| Crystal | Case | Method | Remark | κ_L (300 K, massless defect, IFC perturbation only) [W/m·K] |
|---|---|---|---|---|
| zinc-blende SiC | interstitial nitrogen atom (Nᵢ), charge 0, 1 unpaired e⁻, defect conc. 1E20/cm³ | r²SCAN + T-matrix and Boltzmann transport | this method missed its lab check; leaves out scattering by the defect's spin or reorientation; may not be converged in the phonon mesh | 263 |